Simulation summary

With r²SCAN on HSE06 geometries, we obtain for a complex of interstitial H and Zr on the Si site in alpha-quartz silica (charge 0, spin 1/2, about C1 symmetry, nucleus: O with 1 H at 0.98 Å, 1 Si at 1.67 Å and 1 Zr at 2.19 Å, 2.19 Å from the atom with the most spin) (remark: this charge is never the stable one) a C_Q(¹⁷O) of -6.89 MHz and a spin-up minus spin-down electron count in the atom's Voronoi cell of 0.069 electrons.